First-principles data

Si dangling bond with mixed back-bonding (two O, one Si) near SiO₂-covered Si(001), model 2, 0.9 Å into the amorphous SiO2 from interface 1, total charge 0, reaction: Si-F → bare Si + F in a nearby bond | HSE06 + transition-state theory with a kT/h prefactor (remark: one path at one site in one model; a route with other bond changes is lower; not checked against measurements) | lg k_f at 125 °C, k_f in s⁻¹ -26.7 | lg k_f at 400 °C, k_f in s⁻¹ -10.3